Calculated properties

Within r²SCAN+SOC, a neutral Nb-on-Ta antisite (site 1 of 3) in Ta5NbMo6 (space group Immm) (24-atom cell) is found to have a mean density of states in a window of roughly ±0.4 eV centred on E_F of 0.725 states/eV per atom.

The (101) surface of SrGaAlS4 (space group P4/nbm) (9.2 Å film) was studied in hybrid DFT (HSE06), where its calculated minimum direct band gap equals 3.576 eV.

Within DFT (PBEsol), CsMgTlCl6 (space group P312) is found to have an electron effective mass of 0.99 mₑ.

Within DFT (PBEsol), Hf3Ti3Ge2Si (space group P-62m) is found to have a frequency of the lowest Γ-point optical mode (negative values denote imaginary frequencies) of 111.3 cm^-1.

Within optB88-vdW, orthorhombic Pb3CdSSe3 (space group Imm2, orthorhombic) is found to have a m_h* (harmonic average over directions) of 0.239 mₑ.

monoclinic InAl3AsSb3(010) (space group Cm, monoclinic) (film 4.3 angstroms in thickness) was studied in hybrid DFT (HSE06), where its E_vac − E_CBM equals 3.50 eV.

A W-for-Ti substitution in trigonal TiNbSi (space group P31m, trigonal) (1 out of 9) was studied in hybrid DFT (HSE06), where its mean density of states in a window of roughly ±0.4 eV centred on E_F equals 0.515 states/eV per atom.

Within DFT (PBEsol), MoCr4 (space group I4/m) is found to have a mean density of states in a window of roughly ±0.2 eV centred on E_F of 0.729 states/eV per atom.

Within DFT (r2SCAN), a neutral Cl vacancy (12-fold site) in EuCl2 (space group Pnma) (24-atom cell) is found to have a calculated maximum bandgap in the neighbourhood of the Fermi energy of 1.003 eV and a calculated energy gap between occupied and unoccupied states of 1.003 eV.

orthorhombic Ag2GeS2Se(110) (space group Cmc21, orthorhombic) (film 6.0 angstroms in thickness) was studied in hybrid DFT (HSE06), where its mean NN distance equals 2.299 Å, its film thickness (nucleus to nucleus) equals 4.814 Å and its smallest interatomic separation equals 2.132 Å.

Within DFT (PBEsol), orthorhombic Mg2Cd3Se2Te3(010) (space group Imm2, orthorhombic) (film 8.9 angstroms in thickness) is found to have a calculated minimum direct band gap of 1.566 eV.

A freestanding sheet of monoclinic Hf2TiS5Se (space group Cm, monoclinic) (2-layer slab) was studied in HSE06+D3, where its energy of cleavage equals 0.27 J/m².

Within DFT (r2SCAN), Ca2MgV2O8 (space group R-3m) is found to have a calculated band gap E_g of 3.73 eV.

A neutral Al vacancy in Ba2MgAl2As4 (space group C2/m) (36-atom cell, from the pure elements) was studied in r²SCAN+D3(BJ)-ATM, where its E_form equals 2.30 eV.

Within r²SCAN+SOC, orthorhombic ZrPd7As2 (space group Fmmm, orthorhombic) is found to have a mean density of states in a window of roughly ±0.4 eV centred on E_F of 0.409 states/eV per atom.

Within hybrid DFT (HSE06), tetragonal triuranium silicide is found to have a mean density of states in a window of roughly ±0.4 eV centred on E_F of 1.119 states/eV per atom.

Sc4IrNi2Cu (space group R-3m) was studied in PET-OMat-S (machine-learned potential), where its elastic constant C44 equals 43.22 GPa and its Hill-averaged Poisson ratio equals 0.316.

Within hybrid DFT (HSE06), hexagonal Zr3Mn3Ge2Si(10-10) (space group P-62m, hexagonal) (film 17.0 angstroms in thickness) is found to have a total magnetic moment per atom of 0.97 μ_B/atom.

A neutral Ga vacancy (site 4 of 6) in monoclinic Ga6NPAs4 (space group Cm, monoclinic) (36-atom simulation cell, with respect to the elemental phases) was studied in r²SCAN+rVV10, where its E_form equals 3.72 eV.

monoclinic ordered In0.5Al0.5S (space group C2, monoclinic) was studied in mBEEF (remark: doubtful: it includes the strain energy of another functional's geometry), where its E_form equals -0.89 eV per atom.

Within DFT (r2SCAN), a neutral Li vacancy in monoclinic LiRuBi2O6 (space group P21/c, monoclinic) (40-atom simulation cell, with respect to the elemental phases) (remark: not the ground state) is found to have an E_form of 3.81 eV.

Within hybrid DFT (HSE06), orthorhombic cadmium selenide(100) (space group Pmmn, orthorhombic) (film 6.5 angstroms in thickness) is found to have a calculated minimum direct band gap of 2.300 eV. When bulk CdSe (P63mc) is measured, the band gap is 1.74 eV (300 K).

Within r²SCAN+D4, a S-for-O substitution (site 1 of 3) in orthorhombic Sr2ZnO3 (space group Pnma, orthorhombic) (1 out of 24) is found to have a substitution energy of 1.77 eV.

A Ru-for-Ir substitution in rutile-type iridium oxide (1 out of 8) was studied in WC, where its mean density of states in a window of roughly ±0.4 eV centred on E_F equals 0.473 states/eV per atom.